* the reaction Ru(CH2CHCH2)2(cod)(g) + 14 (CH3)2NNH2(g) → Ru(s) + 14 CH3NCH2(g) + 14 HCN(g) + 25 H2(g), cod: 1,5-cyclooctadiene: optB88-vdW//rev-vdW-DF2 (remark: this method missed its lab check, putting depositions too far uphill) electronic reaction energy 24.26 eV, reaction free energy with each gas at 1 bar (200 °C) -9.54 eV, reaction free energy with each gas at 1 bar (300 °C) -15.09 eV, reaction free energy with each gas at 1 bar (400 °C) -20.72 eV